{"compound": "Pb3Sn3SeS5", "space_group": "Cm", "method": "HSE06", "remark": "doubtful: it includes the strain energy of another functional's geometry", "energy of mixing from PbSnSe2 and PbSnS2 in the R3m structure [meV/atom]": 1.051}